Computed values

| crystal | space group | system | theory | remark | result |
|---|---|---|---|---|---|
| ordered Mg₀.₇₅Zn₀.₂₅O | R3̄m | - | DFT (LDA) | - | harmonic mean of the directional hole effective masses 1.157 mₑ |
| PbSnSSe | R3̄m | (0001) in-plane biaxial strain of -1% | r2SCAN+rVV10 | - | energy difference ΔE with respect to the unstrained lattice 1.345 meV/atom; mean biaxial stress (tension positive) -0.819 GPa |
| CN | Pnnm | -4.5% biaxial strain parallel to (010), zero out-of-plane strain | HISS | - | calculated direct band gap 7.876 eV; energy difference ΔE with respect to the unstrained lattice 101.7 meV/atom; mean biaxial stress (tension positive) -66.50 GPa |
| Si₂GeP₄ | Imma | - | optB86b-vdW | doubtful: it includes the strain energy of another functional's geometry | enthalpy of formation 0.10 eV per atom |